HSE06+D3 gives AgAlI4 in I-42m, No. 121 a heat of formation of -0.60 eV/atom. HSE06+D3 predicts that PbSbO3Cl in R-3, No. 148 has a heat of formation of -1.36 eV/atom. r2SCAN meta-GGA predicts that Sr2BiF in P21/c, No. 14 has a heat of formation of -2.29 eV/atom. r2SCAN+rVV10 gives D022 TaAl3 a heat of formation of -0.36 eV/atom. As measured, TaAl3 (I4/mmm) has a formation enthalpy of -95.3 kJ/mol (298 K, Knudsen effusion mass spectrometry). r2SCAN+U predicts that LiCrGe2O6 in Cm, No. 8 has a heat of formation of -2.09 eV/atom. r2SCAN meta-GGA predicts that NbRuAs in Ima2, No. 46 has a heat of formation of -0.47 eV/atom. r2SCAN meta-GGA predicts that Y2Os2I in P-6m2, No. 187 has a heat of formation of -0.63 eV/atom. r2SCAN+rVV10 predicts that NbAs in P-6m2, No. 187 has a heat of formation of -0.81 eV/atom. r2SCAN meta-GGA predicts that LaIr2Si2 in P4/nmm has a heat of formation of -1.10 eV/atom. r2SCAN+rVV10 predicts that ullmannite NiSbS has a heat of formation of -0.38 eV/atom. r2SCAN meta-GGA predicts that Rh2GaAl in Fm-3m, No. 225 has a heat of formation of -0.94 eV/atom. r2SCAN+rVV10 predicts that Hf3Rh4Hg2 in I4/mmm has a heat of formation of -0.69 eV/atom.